Calculated properties

[DD-PBE0] interstitial O in amorphous InGaZnO4 (cooled at 270 K/ps), at a site where it rests at charge 0 as a peroxide ion, with O bonded to In at 2.18 Å, In at 2.21 Å, and O bonded to In at 2.11 Å (remark: a learned potential made the glass; not checked against measurements, and a related check on crystals missed; a single hole may be bound too weakly; one site in one model): (0/−) defect level below the bottom of the conduction band = 0.65 eV, (−/2−) defect level below the bottom of the conduction band = 1.90 eV, (0/−) defect level above the top of the valence band = 2.96 eV, (−/2−) defect level above the top of the valence band = 1.71 eV